Task: estimate the r2SCAN+rVV10 result for a Hf atom (bonded to 4 F, and to 3 O of the surface) of intact adsorbed HfF4 on hydroxylated anatase TiO2(001), with 4.7 terminal OH per nm² (coverage 0.78 per nm²) (remark: the real surface's full reconstruction is left out).
Answer: shortest Hf-F bond distance 1.90 Å, largest bonded Hf–F distance 2.17 Å, smallest r(Hf–O) to a substrate atom 2.14 Å, longest Hf–O bond length to the surface 2.21 Å and height h above the top non-H atom of the adsorbate-free slab 0.1 Å